We ran rev-vdW-DF2 on the band of the scissor of NH2 bonded to Ge (one mode per cell) at the reacting site after the step NH3(g) → NH2* + H* (at the two atoms of one dimer (bare Ge and bare Ge)) on H/Si(001)-(2×1) (fully covered apart from the reacting sites) (2.4 nm² per periodic cell) (remark: the product may have lower forms) and found that its harmonic frequency is 1505 cm^-1.
We ran PBEsol at r2SCAN's lattice on substitutional carbon on the oxygen site complexed with substitutional tin on the silicon site in low quartz (SiO2) (charge -1, C1 symmetry, local vibrational mode: the only one, mainly a stretch of Si-C, in a phonon gap) (remark: its lab check passed, but had no case like this) and found that its harmonic vibrational frequency is 914 cm^-1.